First-principles data

crystal & space group & functional & result \\
\hline
LiTl2LaBr6 & P21/c & r2SCAN+rVV10 & energy above the convex hull 53 meV/atom; atomisation energy per atom 3.56 eV per atom; density ρ 5.37 g/cm³; formation enthalpy with spin-orbit coupling -1.581 eV per atom \\
KAgF$_3$ & Pnma & r²SCAN & formation energy -2.05 eV per atom \\
NaLiY$_2$F$_8$ & Cmcm & r2SCAN shifted to the HSE06 gap & direct absorption edge (α = 1 μm⁻¹) 9.67 eV; computed energy difference ΔE (absorption onset minus band gap) 0.07 eV; direct absorption edge (α = 10 μm⁻¹) 10.44 eV; α at 589 nm (direct transitions only) 0.00 per μm; limiting efficiency of a 0.5-micrometre-thick solar cell based on the direct absorption spectrum 0.0 % \\
CuSi$_2$P$_3$ & Cc & r²SCAN & C$_{11}$ 210 GPa; C$_{12}$ 60.6 GPa; C$_{13}$ 49.0 GPa; C$_{22}$ 208 GPa; C$_{23}$ 48.7 GPa; C$_{33}$ 214 GPa \\
Y$_2$Rh$_4$Pt$_2$B & I4/mmm & r²SCAN & N_4d(E$_F$) of Y in states/(eV·Y atom) 0.18; N_4d(E$_F$) of Rh in states/(eV·Rh atom) 1.27; N_5d(E$_F$) of Pt in states/(eV·Pt atom) 0.74; N_2p(E$_F$) of B in states/(eV·B atom) 0.13 \\
Ba3Sb2O & Cmcm & r2SCAN+rVV10 & EFG V$_{zz}$ (Sb) 43.1 ×10²¹ V/m²; EFG asymmetry parameter η at the Sb site 0.09; absolute value of the nuclear quadrupole coupling constant of antimony 565 MHz; highest pure quadrupole resonance frequency of antimony 169 MHz; EFG V$_{zz}$ (O) 0.48 ×10²¹ V/m²; EFG asymmetry parameter η at the O site 0.62 \\
Ca$_2$HfTiP$_4$ & P2/m & r²SCAN & mean interband ε″ (800–2500 nm) 14 \\
K$_4$SrP$_2$S$_8$ & Ibam & r2SCAN+rVV10 & electron occupation of the 3p subshell per potassium atom 6.0; barycentre of the filled part of the K 3p band referenced to the valence band edge E$_v$ -13.02 eV; electron occupation of the 3p subshell per phosphorus atom 2.8; electron occupation of the 3p subshell per sulfur atom 4.9; barycentre of the filled part of the S 3p band referenced to the valence band edge E$_v$ -1.85 eV \\
YAu$_4$Al$_2$ & Pnma & r²SCAN & EFG V$_{zz}$ (Y) 4.65 ×10²¹ V/m²; EFG asymmetry parameter η at the Y site 0.56 \\
Mn3Pt & I4/mmm & r²SCAN & lightness (L*) 75; a* value -1; CIE b* 0.00; chroma C* 1 \\
Ta4Al5 & I4/mmm & r²SCAN & mean interband ε″ (800–2500 nm) 41 \\
HfNiPdZn & I$\bar{4}$m2 & r²SCAN & EFG V$_{zz}$ (Zn) -0.08 ×10²¹ V/m²; EFG asymmetry parameter η at the Zn site 0.00; absolute value of the nuclear quadrupole coupling constant of zinc 0.223 MHz; highest pure quadrupole resonance frequency of zinc 0.067 MHz \\
ZnRh$_5$S$_8$ & F$\bar{4}$3m & r²SCAN & magnetization M 0.21 Bohr magnetons per atom \\
Sc$_2$SbSe & P$\bar{6}$m2 & r²SCAN & DOS(E$_F$) 0.45 per eV per atom \\
Ag$_8$CuF$_6$ & P$\bar{1}$ & r²SCAN & formation energy -0.96 eV per atom \\
Sc$_2$Zr$_2$BiAs & I4mm & r²SCAN & N_3d(E$_F$) of Sc in states/(eV·Sc atom) 1.34; N_4d(E$_F$) of Zr in states/(eV·Zr atom) 1.10; N_6s(E$_F$) of Bi in states/(eV·Bi atom) 0.012; N_6p(E$_F$) of Bi in states/(eV·Bi atom) 0.086; N_4s(E$_F$) of As in states/(eV·As atom) 0.013; N_4p(E$_F$) of As in states/(eV·As atom) 0.094 \\